Calculated properties

Crystal; Space group; Method; min. optical phonon freq. at Γ (imag. as negative) [cm⁻¹]
SrAl₂ZrO₆; #123; MACE-MPA-0 (machine-learned potential); -211.0